Compound	Symmetry	System	Method	Remark	Substitution energy E_sub [eV]
ZnMg3O4	P-43m	substitutional gallium impurity at the zinc site, 1 in 4	DFT-PBEsol	doubtful	0.3
chalcopyrite silver indium diselenide	I-42d	substitutional mercury impurity at the indium site, 1 in 10	DFT-PBEsol	-	1.3
V5Ba5O14	P-3m1	substitutional zirconium impurity at the vanadium site (site 2 of 3), 1 in 5	DFT-PBEsol	doubtful	-1.6
Al2Ni	I4/mmm	substitutional silicon impurity at the aluminum site (10-fold site), 1 in 20	DFT (r2SCAN)	-	0.0
gamma-InSe	R3m	Ir substituting for In (site 2 of 2), 1 in 14	rVV10	-	2.7
Ga4Zn2Y3	C2/m	substitutional hafnium impurity at the yttrium site (site 2 of 2), 1 in 9	DFT-PBEsol	-	0.7
Rh5W3	Amm2	substitutional rhenium impurity at the tungsten site (site 1 of 3), 1 in 12	SevenNet-0 (machine-learned potential)	-	0.3
niobium digermanide	P3212	substitutional zinc impurity at the germanium site, 1 in 18	MACE-MPA-0 (machine-learned potential)	-	0.5
Ni2RuMgC	P4/mmm	substitutional iron impurity at the ruthenium site, 1 in 6	DFT (r2SCAN)	-	0.6
In5AlP4As2	Pm	Cd substituting for Al, 1 in 4	DFT-PBEsol	-	1.4
anti-ThCr2Si2-type BiLa2O2	-	substitutional strontium impurity at the bismuth site, 1 in 5	DFT (r2SCAN)	-	1.2
lithium platinate	C2/m	substitutional cadmium impurity at the lithium site (site 1 of 3), 1 in 12	DFT (r2SCAN)	-	3.7
AlHf4P	I422	substitutional titanium impurity at the hafnium site, 1 in 16	DFT (r2SCAN)	-	0.2
NiRu5	R32	substitutional cobalt impurity at the nickel site, 1 in 4	PET-OMat-S (machine-learned potential)	-	0.0
PtBa3As4	C2/m	substitutional gold impurity at the platinum site, 1 in 5	hybrid DFT (HSE06)	doubtful: the k-mesh, or the interpolation on it, may be too coarse	1.3
cubic calcium metasilicate perovskite	-	substitutional cerium impurity at the calcium site, 1 in 8	DFT (LDA)	doubtful: it includes the strain energy of another functional's geometry	2.7
tantalum diboride	P-3m1	substitutional aluminum impurity at the tantalum site, 1 in 18	DFT (r2SCAN)	-	2.1
Bi4GaIn3	P-43m	substitutional zinc impurity at the gallium site, 1 in 4	DFT (r2SCAN)	-	0.0
B2 InPd	-	substitutional chromium impurity at the palladium site, 1 in 16	MACE-MPA-0 (machine-learned potential)	-	1.7
K2NaFeO3	Cmme	S substituting for O (next to 1 Fe), 1 in 12	r2SCAN+rVV10	-	1.2
SrH12O6Cl2	P321	substitutional selenium impurity at the chlorine site, 1 in 4	hybrid DFT (HSE06)	-	3.0
LaPd6Si4	P-6m2	Ge substituting for Si (9-fold site), 1 in 12	r2SCAN+rVV10	-	0.5
OsLaRb2O6	Fm-3m	substitutional zirconium impurity at the lanthanum site, 1 in 4	DFT (r2SCAN)	-	0.2
La2SrO4	Fd-3m	substitutional barium impurity at the lanthanum site, 1 in 8	DFT (r2SCAN)	-	4.6
Mg3HgTe4	P-43m	P substituting for Te, 1 in 16	SevenNet-l3i5+D3(BJ) (machine-learned potential)	-	0.6
lutetium trihydride	P-3c1	substitutional zirconium impurity at the lutetium site, 1 in 6	BEEF-vdW	-	1.1
SrMgPt2Zn	I-4m2	Ca substituting for Sr, 1 in 5	hybrid DFT (HSE06)	-	0.0
Ti3TaSi2Ge2	Pmm2	substitutional zirconium impurity at the tantalum site, 1 in 4	PET-OMAD-S (machine-learned potential)	-	-0.7
HgCd3S2Se2	R3m	substitutional gallium impurity at the mercury site, 1 in 4	rev-vdW-DF2	doubtful: it includes the strain energy of another functional's geometry	-0.7
stannite-type CZGS	-	substitutional vanadium impurity at the germanium site, 1 in 4	DFT-PBEsol	-	-0.8
W6Ti	R-3m	substitutional tantalum impurity at the titanium site, 1 in 4	DFT (r2SCAN)	doubtful	0.1
GaCd2AgSe4	Pm	substitutional aluminum impurity at the gallium site, 1 in 4	PET-OMat-S (machine-learned potential)	-	-0.6